Computed values

Calculations on an O atom (bonded to 1 In, 1 Ga and 2 Zn; 3.98 Å from the defect) at interstitial H (charge -1; as H on metal; nearest metals Ga at 1.7 Å, Zn at 1.8 Å, Ga at 3.1 Å, In at 3.4 Å and In at 3.5 Å) in a-InGaZnO₄ at a low density of 4.75 g/cm³ with HSE06 on r2SCAN geometries (remark: such values missed their lab check; a learned potential made the glass; usually not the lowest form at this charge) yield a C_Q (e²qQ/h) of ¹⁷O of -4.56 MHz.

Calculations on an O atom (bonded to 3 In and 1 Ga at 2.00 to 2.22 Å) in amorphous In-Ga mixed oxide with a molar In-to-Ga ratio of 3:1 (pristine, quenched model 4) with r2SCAN (remark: such values missed their lab check; a learned potential made the glass) yield a C_Q (e²qQ/h) of ¹⁷O of 2.96 MHz and an EFG asymmetry parameter η of 0.85.